Simulation summary

With PBEsol, we obtain for ordered Mg0.5Zn0.5O (R-3m) ([11-20]–[1-100] shear strain: +2.4%) a reciprocal of the direction-averaged inverse hole effective mass of 1.222 mₑ. With PET-OMAD-S (machine-learned potential), we obtain for NaBiS2 (R-3m) (-1% biaxial strain in the (0001) plane) a lowest zone-center optical phonon frequency (negative if imaginary) of 95.65 cm⁻¹. Calculations on NbW2MoSi8 (Cmmm) (-3% biaxial strain in the (100) plane) with PBE (remark: doubtful: the average over energy may be far from the value at the Fermi level itself, and can even change the other way) yield a density of states within about 0.4 eV of the Fermi energy of 0.215 states/eV per atom. With WC, we obtain for Ag2Cu7Sn2In (P3m1) a formation energy of 0.06 eV atom⁻¹.